Computed values

[rev-vdW-DF2] CHCHNCH adsorbate on NiAl(100), Al-terminated (remark: this method missed its lab check): formation energy (against CH4(g), NH3(g) and H2(g)) = 2.75 eV
[ωB97M-V/SMD//B3LYP-D4 with 12 explicit outer waters plus a DLPNO-CCSD(T) correction found without them] the aqueous equilibrium [B(C2H3O2)(OH)2] + H2O ⇌ [B(C2H3O2)(OH)3]⁻ + H⁺, ligand, in any protonation state: acetate (remark: the same calculation in ωB97M-V/SMD missed its lab check; the method's mean absolute error on like measurements is 1.9 log units): pKa at 25 °C = 1.5
[r²SCAN+rVV10] hydroxylated monoclinic ZrO2(-111), with 4.5 bridging OH per nm², surface O atom (bonded to H and Zr, and to Hf of the adsorbate; donating an H bond to O; 0.9 Å above the adsorbate-free surface's top heavy atom) beside reacted Hf(NEt2)4 (turned into C16H41HfN4 (with H from the slab, on O)), coverage 0.56 per nm² (remark: other products may be lower): bond length O-H = 0.97 Å, bond length O-Zr = 2.18 Å, bond length O-Hf (to the adsorbate) = 2.16 Å, hydrogen-bond length from H to its acceptor (donated to O) = 1.91 Å
[transition-state theory with Eckart tunneling on ωB97M-V//ωB97X-D3(BJ)] protonolysis reaction W(NH2)Cl4(g) + NH3(g) → W(NH2)2Cl3(g) + HCl(g) (remark: this method missed its lab check on rates; strong spin-orbit coupling is left out): log10 of the reaction probability per collision (100 °C, high-pressure limit) = -8.0, log10 of the reaction probability per collision (200 °C, high-pressure limit) = -7.3, log10 of the reaction probability per collision (300 °C, high-pressure limit) = -6.8, log10 of the reaction probability per collision (400 °C, high-pressure limit) = -6.4
[r²SCAN + transition-state theory] amorphous indium gallium zinc oxide (In:Ga:Zn = 3:1:1 in atomic ratio) with interstitial hydrogen, mean across sites (remark: a learned potential made the glass; not checked against measurements; in r2SCAN it would probably ionise first at some sites; leaves out hops that are too fast for the theory, which lowers the mean): log10 of the lowest-barrier hop's rate per second (charge -1, H moves among the metals, at 250 °C) = 6.0, log10 of the lowest-barrier hop's rate per second (charge -1, H moves among the metals, at 400 °C) = 7.6
[binary-encounter-Bethe (BEB) theory on G0W0 levels//ωB97X-D3(BJ)] gaseous AlMe2(iPr-amd), name: (N,N'-diisopropylacetamidinato)dimethylaluminium (remark: not checked against measurements): total electron-impact ionization cross section at 10 eV = 0.482 Å², total electron-impact ionization cross section at 12 eV = 1.53 Å², total electron-impact ionization cross section at 15 eV = 5.29 Å², total electron-impact ionization cross section at 20 eV = 13.7 Å², total electron-impact ionization cross section at 30 eV = 25.7 Å², total electron-impact ionization cross section at 50 eV = 35.1 Å²
[DFT-PBEsol] Pca2₁ HfO2 with Al on 6.25% and W on 3.12% of the cation sites, zero stress, single Hf29Al2WO64 SQS, single domain, axis 1 ∥ long axis, axis 3 ∥ P (fluorite reference) (remark: not checked against measurements; uncertain, as one strain is very soft): piezoelectric constant d33 = -2.2 pm/V, piezoelectric constant d31 = -6.1 pm/V, piezoelectric constant d32 = -1.7 pm/V, piezoelectric constant d15 = -5.5 pm/V, piezoelectric constant d24 = 8.5 pm/V
[PBE0-D3(BJ)/SMD//B3LYP-D4 with no outer waters] [Au(C2O4)(H2O)2]^+ + C2O4^2- = [Au(C2O4)2]^- + 2 H2O (aqueous), ligand, in any protonation state: oxalate (remark: the same calculation in ωB97M-V/SMD missed its lab check; the method's mean absolute error on like measurements is 10.0 log units): log10 of the binding constant at 25 °C = 29.4
[LAK with a full core hole on r²SCAN geometries] amorphous InGaZnO4 of low density (5.53 g/cm³), O atom (neighbours Ga at 1.86 Å (which has 4 O), Zn at 1.86 Å (4 O), Ga at 1.90 Å (4 O)), defect-free, quenched sample 6, 1 eV broadening, energy scale calibrated to ZnO's measured peak (remark: not checked against measurements; a learned potential made the glass): peak cross-section of the O K-edge absorption (1st of 3 peaks) = 0.84 Mb, peak cross-section of the O K-edge absorption (2nd of 3 peaks) = 1.22 Mb, peak cross-section of the O K-edge absorption (3rd of 3 peaks) = 0.37 Mb
[optB88-vdW//rev-vdW-DF2] the reaction NbBr5* → NbBr4* + Br* on Si-terminated NbSi2(10-12) precovered with 13.7 Si per nm², 1.53 nm² cell (remark: the same calculation in rev-vdW-DF2 missed its lab check on clean surfaces' barriers; the surface itself rearranges; the layer has a lower arrangement that the search missed; the barrier may be too high, as the path starts above the reactants' lowest state): activation barrier from the adsorbed reactant = 0.45 eV
[PBEsol ΔSCF on r²SCAN+rVV10 geometries] hydroxylated anatase TiO2(001) surface (4.7 terminal OH/nm²), Ti atom (in C3H9O3Ti; bonded to 3 O, and to 2 O of the surface) of the adsorbed product of the step O-H* + Ti(OMe)4 → O-Ti(OMe)3* + MeOH, areal coverage of 0.78 per square nanometer (remark: not checked against measurements; the real surface's full reconstruction is left out; the product may have lower forms; less sure for a transition metal in a compound): core-level Ti 2p3/2 binding-energy shift (relative to Ti bonded to 4 O in gaseous Ti(OMe)4) = 0.35 eV
[r²SCAN+rVV10 on rev-vdW-DF2 geometries] bare α-Al2O3(1-102) slab, ordered monolayer of the alcohol C18H38O (R-OH → RO* + H*, R = octadecyl, H* on a surface anion), 4.11 molecules per square nanometre, with 1 in the computational cell (remark: not checked against measurements): reaction energy per molecule (from the uncoated surface and the gas, negative if favourable) = -3.48 eV
[a mean-field microkinetic model on RPBE//rev-vdW-DF2 (worse than guessing on published processes)] thermal ALD cycle [RhCl(PF3)2]2/purge/CH3OH/purge for Rh growth on Rh(100), doses: 10 Pa for 2 s then 100 Pa for 10 s, with 5 s purges (remark: this model missed its lab check; unlimited, CVD-like growth from an endless supply of gas): net Rh growth per cycle (400 °C) = 6.3 atoms/nm²
[DFT (r2SCAN)] amorphous In-Ga oxide (In:Ga = 1:1), Ga atom (neighbours O at 1.85, 1.86, 2.04 and 2.12 Å; H at 1.67 Å; nearest metal Ga at 3.10 Å; 1.67 Å from the defect) at an O vacancy holding two H (charge +2; as one H on metal and a hydroxyl; the missing O was bonded to 2 In and 2 Ga; nearest metals Ga at 2.0 Å, In at 2.3 Å, Ga at 2.3 Å, In at 3.0 Å and In at 3.3 Å) (remark: such values missed their lab check; a learned potential made the glass; the sign means little, as η is near 1): quadrupole coupling C_Q of ⁷¹Ga = 25.9 MHz, field-gradient asymmetry η = 0.94
[PBEsol on HSE06 geometries] wurtzite AlN [P63mc], Mo on Al's site, charge -1, spin 2, about C1 symmetry, nucleus: Al with 4 N at 1.86 to 1.91 Å, 3.13 Å from the atom with the most spin (remark: the isotropic part lacks core polarization): isotropic ²⁷Al hyperfine coupling a = 6.86 MHz, axial ²⁷Al hyperfine coupling b (A∥ = a + 2b) = 0.43 MHz
[LAK on r²SCAN geometries] amorphous In-Zn oxide (In:Zn = 1:1), O atom (bonded to 3 In and 1 Zn; 2.89 Å from the defect) at interstitial H (charge -1; as H on metal; nearest metals Zn at 1.6 Å, Zn at 1.6 Å, In at 2.9 Å, In at 2.9 Å and In at 3.2 Å) (remark: such values missed their lab check; a learned potential made the glass; usually not the lowest form at this charge; includes a lasting rearrangement of the glass): quadrupole coupling C_Q of ¹⁷O = 1.58 MHz
[ωB97M-V/SMD//B3LYP-D4] Si–Si bond cleavage by water in the Si cluster model Si(SiH3)F2-SiH3 in the aqueous phase, +2 explicit H2O, pure H2O, associative (remark: this method missed its lab check): gas-phase electronic part of the Gibbs energy barrier at 25 °C = 114.9 kJ/mol, continuum solvation part of the Gibbs energy barrier at 25 °C = -74.3 kJ/mol, zero-point part of the Gibbs energy barrier at 25 °C = 5.2 kJ/mol, thermal enthalpy part of the Gibbs energy barrier at 25 °C = -4.9 kJ/mol, entropic (-TΔS) part of the Gibbs energy barrier at 25 °C = 51.7 kJ/mol
[HSE06-D3(BJ)//r²SCAN+rVV10] clean amorphous HfO2 surface, etch step *HfBr3 + HBr(g) → *HfBr3-Br + H (on 1 O), where Br is shared with Hf and Hf (HBr splitting its H-Br bond; once the site has reacted with 3 HBr), in-plane supercell area: 1.19 nm2 (remark: not checked against measurements; a higher saddle may lie on the way; a lower path may exist; a surface atom is also pulled from its site; one patch of a glass that a learned potential made; the saddle covers only a later part of the step; the saddle may be that of another motion): activation barrier (from the start of the path) = 0.01 eV, transition-state energy (relative to the separated reactants) = -0.72 eV, overall barrier (largest rise from any state to a later one) = 0.01 eV
[DFT-PBEsol] β-Si3N4(0001) with 6.0 NH2 and 6.0 NH per nm², band of the symmetric N-H stretch of NH2 bonded to Hf (one mode per cell) at the reacting site before the step N-Hf(NH2)(NMe2)2* + NH3 → N-Hf(NH2)2(NMe2)* + HNMe2 (earlier: Hf(NMe2)4 binds at N-H and loses NMe2 as HNMe2, then NH3 replaces the grafted group's NMe2 with NH2, releasing HNMe2), 1.5 nm² cell (remark: not checked against measurements): infrared intensity (per cell, field normal to the surface) = 2.0 km/mol
[PBE0-D3(BJ)/SMD//B3LYP-D4 with no outer waters] aqueous conversion of [WO2(H3SiO4)2(OH)]⁻ (distorted trigonal bipyramidal, singlet, ligand bound by 2 O, protonated at O ×6) to [WO2(H2SiO4)(H3SiO4)(H2O)]⁻ (octahedral, singlet, ligand bound by 3 O, protonated at O ×5), balanced by liquid water; ligand, in any protonation state: silicate (remark: not checked against measurements): standard Gibbs energy change at 25 °C = 15.5 kJ/mol
[rev-vdW-DF2] SiF3CH3 adsorbate on the Si termination of HfSi(210) (axis convention b < c < a): shortest bond from adsorbate F to surface Hf = 2.38 Å, C-H bond length within the adsorbate = 1.10 Å, C-Si bond length within the adsorbate = 1.83 Å, longest Si-F bond length within the adsorbate = 1.63 Å
[RPBE at r²SCAN's lattice] bixbyite In2O3 [Ia-3], Na on In's site, charge 0, C2 symmetry: mean distance from Na to 6 O neighbours (for the defect's Na) = 2.236 Å, bond length O-O (at the defect) = 1.516 Å
[harmonic transition-state theory on optB88-vdW//rev-vdW-DF2] the reaction Ir(CH2CHCH2)(CO)3* + O* → Ir(CH2CHCH2)(CO)2* + CO2* on Ir(100) (remark: the same calculation in rev-vdW-DF2 missed its lab check on barriers; only an estimate, as no saddle converged): log10 of the forward rate constant in s⁻¹ (200 °C, per site at unit coverages) = 0.0, log10 of the forward rate constant in s⁻¹ (300 °C, per site at unit coverages) = 2.4, log10 of the forward rate constant in s⁻¹ (400 °C, per site at unit coverages) = 4.0, log10 of the backward rate constant in s⁻¹ (300 °C, per site at unit coverages) = 7.1
[r²SCAN with HSE06 band edges] AlGa3P4 [P-43m], germanium incorporated on the phosphorus sublattice, alloy with ordered site occupancies (remark: this method missed its lab check): highest stable charge = 1 e, lowest stable charge = -1 e